formula & symmetry & case & functional & remark & result \\
\hline
MnIr2Al3 & P4/mmm & under biaxial strain of -3.6% in the (110) plane, other dimensions fixed & r²SCAN & doubtful & elastic strain energy 49.10 meV atom⁻¹; average in-plane stress (σxx + σyy)/2 (tensile > 0) -16.70 GPa \\
In9GaPb2 & P4/mmm & +1% biaxial strain in the (010) plane & r²SCAN & doubtful: the k-mesh, or the interpolation on it, may be too coarse & elastic strain energy 1.003 meV atom⁻¹; average in-plane stress (σxx + σyy)/2 (tensile > 0) 0.511 GPa \\
CB4Cl6O & R3m & strained +1.5% in shear between [0001] and [11-20] & rVV10 & - & elastic strain energy 0.064 meV atom⁻¹; shear stress 0.066 GPa \\
Cu2InGa4 & C2/m & biaxially strained by +3% in the (100) plane & GGA-PBEsol & doubtful & elastic strain energy 6.920 meV atom⁻¹ \\
C12H4I4O2S4 & P-1 & -1% biaxial strain in the (100) plane & optPBE-vdW & - & elastic strain energy 0.416 meV atom⁻¹; average in-plane stress (σxx + σyy)/2 (tensile > 0) -0.261 GPa \\
HfSnPt2Se8 & P2/m & biaxially strained by -1.5% in the (001) plane & rev-vdW-DF2 & - & elastic strain energy 4.309 meV atom⁻¹; average in-plane stress (σxx + σyy)/2 (tensile > 0) -1.932 GPa \\
Fe3CoPtNi7 & Pmmm & under biaxial strain of +1% in the (001) plane, other dimensions fixed & EAM (force field) & - & elastic strain energy 2.452 meV atom⁻¹; average in-plane stress (σxx + σyy)/2 (tensile > 0) 3.387 GPa \\
NaRhF6 & R-3 & biaxially strained by +1% in the (0001) plane & GGA-PBEsol & doubtful: the cell may not be fully relaxed & elastic strain energy -0.225 meV atom⁻¹ \\